Computed values

At the r2SCAN+rVV10 level, the band of the bend of GeH bonded to three Ge (4 modes per cell) at the reacting site after the step SiH4(g) → SiH3* + H* (at two bonded surface atoms (bare Ge and bare Ge)) on otherwise H-terminated Ge(110) (supercell cross-section 1.4 nm²) (remark: not checked against measurements; this method's intensities are noisy on Si and Ge, and weak ones by twofold or more; the product may have lower forms) shows an IR intensity per cell with the field normal to the surface of 2.8 km/mol.
According to HSE06, As incorporated on the Cu sublattice in cuprite dicopper oxide (remark: a charge may not be stable) has a lowest value of q among the stable charge states of -2 e.
At the HSE06 level, La_Pt in free-standing monolayer 1T-PtSe₂ shows a charge state with the lowest formation energy at midgap EF of -1 e, a maximum stable defect charge q_max of 1 e and a smallest stable q (signed) of -1 e.
At the rev-vdW-DF2 level, the Si-terminated Mo₃Si(110) slab with Ru substituted at one Si site 3.2 Å below the surface shows a height of Ru relative to the top atomic plane of the clean surface of -3.18 Å, a Δr(Ru) relative to the lattice site of 0.05 Å, a shortest d(Ru–Mo) of 2.66 Å, a Bader charge on Ru of -0.76 e and a maximum atomic displacement d_max in the host of 0.07 Å.
At the ωB97M-V//r2SCAN+rVV10 with a CCSD(T) cluster correction level, the reaction O-Mo(NMe2)3* + H2O → O-Mo(NMe2)2(OH)* + HNMe2 (co-reactant's ligand exchange; following O-H* + Mo(NMe2)4 → O-Mo(NMe2)3* + HNMe2; the grafted Mo is bonded to one O of the surface) on low-cristobalite SiO₂(101) with 4.9 single silanol groups per square nanometre (periodic surface cell, 1.63 nm²) (remark: r2SCAN+rVV10 missed its lab check on barriers; a lower path may exist; a structure isn't fully relaxed) shows an Eb,rev referenced to the adsorbed products of 0.45 eV and an effective energy barrier including the desorption step (largest climb from any state to any later state) of 1.04 eV.
At the TASK on r2SCAN geometries level, 3C-SiC:Te (F-43m, [Te] = 3.0×10²¹ cm⁻³, 6.25% of C sites) (neutral dopants in a periodic supercell, undoped r2SCAN lattice parameters, without SOC) (remark: the same calculation in HSE06 missed its lab check) shows a computed ΔEg (undoped host, same electron density, jellium background) of -0.166 eV, a m*e,opt of the undoped host at matched carrier density with jellium compensation of 0.426 m_e and an unscreened plasma energy Ep of the undoped host with an equal conduction-electron density on a uniform positive background of 4.43 eV.
According to r2SCAN+rVV10, a vacancy of O at the 180° domain wall on (010) in polar orthorhombic (Pca21) Hf0.5Zr0.5O2 (with the tetragonal pattern kept and the polar layers in register, cations ordered in planes that alternate along c, at +1% biaxial strain across the polar axis, charge +2, defect at (0.25, 0.75, 0.25) of the non-polar parent's cell, 3-fold O site, one defect per 53 Å² of wall, wall moving with oxygen staying in its cation tetrahedron) (remark: not checked against measurements; the periodic cell distorts the wall's potential step; the wall slides freely from some places; uncorrected for its images' field, which can attract the wall) has a maximum cumulative energy rise as the domain wall passes the defect, easier direction of 0.724 eV and an overall energy barrier for the domain wall to pass the defect, harder direction of 0.740 eV.
At the r2SCAN ΔSCF on r2SCAN+rVV10 geometries level, a Ti atom (in C4H12N2Ti; bonded to 2 N, and to 3 O of the surface) of the adsorbed product of the step O-H* + O-Ti(NMe2)3* → (O)2Ti(NMe2)2* + HNMe2 (earlier: Ti(NMe2)4 binds at O-H and loses NMe2 as HNMe2) on anatase TiO₂(001) hydroxylated to 4.7 terminal OH groups/nm² (surface concentration Γ = 0.78 nm⁻²) (remark: not checked against measurements; the real surface's full reconstruction is left out; the product may have lower forms; less sure for a transition metal in a compound) shows a core-level Ti 2p3/2 binding-energy shift (relative to Ti bonded to 4 N in gaseous Ti(NMe2)4) of 1.77 eV, an initial-state part of the Ti 2p3/2 shift (relative to Ti bonded to 4 N in gaseous Ti(NMe2)4) of 2.78 eV and a final-state (screening) part of the Ti 2p3/2 shift (relative to Ti bonded to 4 N in gaseous Ti(NMe2)4) of -1.01 eV.
At the r2SCAN on HSE06 geometries level, an interstitial N atom in 4H-carborundum (4H polytype, charge +2, spin 1/2, about Cs symmetry, nucleus: Si with 4 C at 1.84 to 1.90 Å, 2.67 Å from the atom with the most spin) shows a Voronoi atomic spin population ρ of 0.055 electrons.
At the transition-state theory on rev-vdW-DF2//r2SCAN+rVV10 level, the reaction N-H* + Ru(tmm)(CO)3 → N-Ru(CO)3(tmm·H)* (Ru(tmm)(CO)3 = tricarbonyl(trimethylenemethane)ruthenium) at a full inhibitor layer of butanoic acid (bound by nPrCOOH + NH2* → C4H7O2* + NH3; 4.3 per nm²), less one molecule per cell, on a-Si₃N₄ slab terminated by NH₂ (4.3 nm⁻²) and NH (4.3 nm⁻²) (cell footprint 1.16 nm², gas pressure set to 10 Pa) (remark: not checked against measurements; its edge-sharing tetrahedra may be unusually reactive; no saddle was found; one patch of a glass that a learned potential made; the product can fall back, so it assumes a further step that takes 1 s; the products lie above the transition state; the slab has a lower form; with estimated vibrations) shows a common logarithm of the net per-site reaction rate in s⁻¹ at 150 °C, competition from other reactions ignored of -32.4, a common logarithm of the net per-site reaction rate in s⁻¹ at 250 °C, competition from other reactions ignored of -28.8 and a common logarithm of the net per-site reaction rate in s⁻¹ at 350 °C, competition from other reactions ignored of -26.3.
According to HSE06, free-standing 2H-WS₂ ML with Cr at one W site and an H atom adsorbed beside it (remark: may be a broken-symmetry spin state; such sites, shapes and spins missed their lab check) has a total magnetic moment (spin only) in charge state +1 of 0.0 μ_B and a total magnetic moment (spin only) in charge state 0 of 1 μ_B.
According to ωB97M-V//ωB97X-D3(BJ), the gas-phase dissociative electron attachment e⁻ + Hf(NHMe)(OMe)3 → Hf(NHMe)(OMe)2 + OCH3⁻ (remark: not checked against measurements) has a 0 K thermochemical threshold energy of 3.64 eV.
According to ωB97X-D3(BJ), gaseous SiCl2(NHtBu) (name: (tert-butylamido)dichlorosilicon) has a charge on the Si atom from Hirshfeld population analysis (HPA) of 0.29 e, a least positive Hirshfeld charge at a single Cl center of -0.14 e, a highest Hirshfeld charge on any Cl atom of -0.13 e, a Hirshfeld charge on the tert-butylamido ligand of -0.02 e, a Hirshfeld spin population on the Si atom of 0.65 and a minimum Hirshfeld spin population on any Cl atom of 0.09.
At the rev-vdW-DF2 level, PH₂ on Co/Si-terminated CoSi(100) (remark: this method missed its lab check) shows a ΔEf [PH₃(g)/H₂(g) reference] of -1.24 eV.
At the B2GP-PLYP-D3(BJ)//ωB97X-D3(BJ) level, the gas-phase dissociative electron attachment e⁻ + AcOMe → OAc + CH3⁻ (parent molecule: methyl acetate) (remark: not checked against measurements) shows a 0 K thermochemical threshold energy of 3.66 eV.
At the r2SCAN+rVV10 with PBEsol's Born charges and ε∞ level, rocksalt-structured MgO ((111) film clamped to the lattice of VN, space group R-3m, pseudocubic axes a ≤ b ≤ c, single domain at 0 K and fixed strain) (remark: not checked against measurements; r2SCAN+rVV10 misses the rise in permittivity seen in real (Be,Mg)O films) shows a mean static relative permittivity of 8.57, a total (electronic + ionic) out-of-plane dielectric constant of 8.61, an a-axis static dielectric constant of 8.57, a zero-frequency dielectric constant for E ∥ b of 8.57 and a zero-frequency relative permittivity for E ∥ c of 8.57.